## LuMnCoSi2 [I-4m2]
DFT-r2SCAN results
B0: 138 GPa